Q: What does DFT-PBE give for BaSrLaRuO6 (space group R3, no. 146) (-4.5% biaxial strain parallel to (0001))?
A: The lattice parameter a is 5.832 Å, the unit-cell parameter c is 15.85 Å, the calculated density is 5.985 g/cm3, the average nearest-neighbour interatomic distance is 2.135 Å, the shortest Ba–neighbor distance in the first coordination shell is 2.670 Å and the longest center-to-vertex distance in the Ba coordination polyhedron is 3.170 Å.

Task: estimate the DFT-PBEsol result for tetragonal HfO2.
Answer: structural energy difference relative to the P21/c form 46.46 meV/atom